Computed values

According to DFT-r2SCAN, the H–O complex (H$_\text{i}$–O$_\text{C}$) in 4H-silicon carbide (space group P6$_{3}$mc, no. 186) (charge-state-specific ground-state geometry) (remark: the pair may not be bound; not checked against measurements) has a relaxation volume in charge state +3 with the Fermi level at the valence band maximum of 1.7 Å3, a relaxation volume for q = +3, E$_{F}$ at the CBM of 2.7 Å3, a sensitivity of the defect formation energy to biaxial tensile strain in the (001) plane, charge state +3, electron chemical potential at the VBM of -134 meV/%, a dE_f/dε for uniaxial stress ∥ [100] (ε > 0 in tension, q = +3, E$_{F}$ = E$_{VBM}$, min. over orientations) of -85 meV/% and a formation energy change per unit tensile strain under [100] uniaxial stress, highest value over orientations, q = +3, E$_{F}$ at the valence band maximum of -32 meV/%.